First-principles data

cubic yttrium oxide, Bi substitutional on Y (Bi_Y), charge -2, on the Y site with 6 O at 2.25 to 2.33 Å, atom: O with 3 Y at 2.15 to 2.26 Å and 1 Bi at 2.46 Å, 2.5 Å from the defect; HSE06 ΔSCF on r2SCAN geometries (remark: such values missed their lab check); core-level O 1s binding-energy shift (relative to the perfect crystal) -1.04 eV